| Compound | Space group | Method | Other spins edge below the valence band top [eV] | Other spins edge above the conduction band bottom [eV] |
|---|---|---|---|---|
| TaSBr | F-43m | r2SCAN | 0.52 | 0.25 |
| Ba2La3Cu2CmO10 | Amm2 | r2SCAN+U | 0.19 | 0.90 |
| Fr2VCl6 | I4/mmm | r2SCAN+U+rVV10 | 0.42 | 0.82 |
| EuAg2SiS4 | I222 | r2SCAN | 0.34 | 0.05 |
| elpasolite Cs2LiUCl6 | - | r2SCAN+U | 3.21 | 0.55 |
| Am2Ti2O7 | Cmc2_1 | r2SCAN | 2.25 | 0.66 |
| Cs3Rh2O4 | Cmcm | r2SCAN | 0.10 | 2.12 |
| VO(SeO3) | P2_1/c | r2SCAN+U | 1.05 | 0.72 |
| Rb4Np3PuS8 | R-3m | r2SCAN+rVV10 | 0.19 | 0.45 |
| Cd2Mn3O8 | C2/m | r2SCAN+U | 0.34 | 0.59 |
| TlMnPdCl6 | P1 | r2SCAN+U+rVV10 | 0.11 | 1.20 |
| Ti6O11 | P-1 | r2SCAN+U | 0.20 | 0.07 |
| K7SrGd2B15O30 | R32 | r2SCAN | 0.18 | 0.01 |
| Ce5C2Cl9 | P-1 | r2SCAN+U | 0.01 | 0.02 |
| Ba2PdCrO6 | P-3m1 | r2SCAN | 1.02 | 1.24 |
| Cs2Pd4U6S17 | P4/mnc | r2SCAN | 0.85 | 0.39 |